DFT results

- Rb2NaNiF6 in Fm-3m, Pt substituting for Ni, 1 in 4: hybrid DFT (HSE06) (remark: doubtful: the run may have ended in a false, metastable or unconverged electronic or spin state) net spin moment of the cell 4 μB, largest spin moment on one atom 1.286 μB
- ZrVTe$_{4}$, bromine at the tellurium position (Br$_{\mathrm{Te}}$) (next to 1 V and 2 Zr) in a sheet, 1 of 24 replaced: DFT-PBEsol (remark: doubtful) net spin moment of the cell 8.684 μB
- MoNi$_{7}$ in Fm-3m, #225, lead at the molybdenum position (Pb$_{\mathrm{Mo}}$), 1 of 4 replaced: DFT-PBEsol (remark: doubtful: two programs disagree under PBEsol) net spin moment of the cell 6.606 μB
- PbBrI in Pnma, #62, antimony at the lead position (Sb$_{\mathrm{Pb}}$), 1 of 8 replaced: DFT (LDA) net spin moment of the cell 1 μB, largest spin moment on one atom 0.316 μB
- Mg2PN3 in Cmc21, Sb substituting for Mg, 25% Sb: DFT-PBEsol (remark: doubtful: the moment doesn't fit the electron count, so bands are partly filled on this k-mesh) net spin moment of the cell 0.711 μB, largest spin moment on one atom 0.122 μB
- inverse perovskite Ti$_{3}$InN, bismuth at the indium position (Bi$_{\mathrm{In}}$), 1 of 8 replaced: SOGGA (remark: doubtful: the moment doesn't fit the electron count, so bands are partly filled on this k-mesh) net spin moment of the cell 2.17 μB, largest spin moment on one atom 0.168 μB
- BaLa$_{2}$O$_{4}$ in Cmcm, #63, phosphorus at the oxygen position (P$_{\mathrm{O}}$) (next to 2 Ba and 2 La), P doping level: 6.25%: DFT (LDA) net spin moment of the cell 1.004 μB, largest spin moment on one atom 0.295 μB
- YInGa$_{4}$N$_{6}$ in Cm, #8, carbon at the nitrogen position (C$_{\mathrm{N}}$) (site 3 of 4), C doping level: 5.56%: DFT-PBEsol (remark: doubtful) net spin moment of the cell 0.999 μB, largest spin moment on one atom 0.293 μB
- ordered Ga$_{0.875}$Al$_{0.125}$N in P3m1, #156, magnesium at the gallium position (Mg$_{\mathrm{Ga}}$) (site 2 of 7), Mg doping level: 14.3%: r2SCAN+SOC net spin moment of the cell 0.900 μB, largest spin moment on one atom 0.589 μB, largest orbital moment on one atom, in size 0.001 μB
- TaFe2Al in P4/mmm, neutral Ta-on-Al antisite, 32-atom cell: B1WC (remark: doubtful: the moment doesn't fit the electron count, so bands are partly filled on this k-mesh) net spin moment of the cell 1.75 μB, largest spin moment on one atom 0.270 μB
- LiNbO3-type zinc metatitanate, gadolinium at the titanium position (Gd$_{\mathrm{Ti}}$), 1 of 8 replaced: SCAN+rVV10 net spin moment of the cell 6 μB, largest spin moment on one atom 6.795 μB
- ZrS3 in P21/m, Al substituting for Zr, 1 in 8: rVV10 net spin moment of the cell 1 μB, largest spin moment on one atom 0.140 μB